* bare WC(0001), ending in W, ordered monolayer of the amine C8H19N (R-NH2 → RNH2*, R = octyl), areal density 3.9 nm⁻², 2-molecule supercell: rev-vdW-DF2 (remark: this kind of calculation missed its lab check) film thickness from the topmost atom of the uncoated substrate to the topmost atom of the monolayer, ignoring hydrogen 8.9 Å
* CaTiO$_{3}$ (perovskite, 8 f.u. cell, 3 Nd in place of Ca, 3 Al in place of Ti), one SQS realization, zero-stress geometry, s.g. P1, a ≤ b ≤ c in pseudocubic notation: DFT-LDA (remark: the same calculation in r2SCAN+rVV10 missed its lab check; the perovskite cell's tilts and polarity may come from its cation order; the cell is polar, so this may be a frozen ferroelectric's response) soft-mode frequency along the a axis 127 cm^-1, polar soft-mode frequency ω$_{SM}$ along b 110 cm^-1, soft-mode frequency (E ∥ c) 110 cm^-1, soft-mode dielectric strength normalised to the sum over all polar phonons (E ∥ a) 0.14, soft-mode share of the b-axis lattice permittivity 0.11, relative contribution of the soft mode to the lattice dielectric constant along c 0.06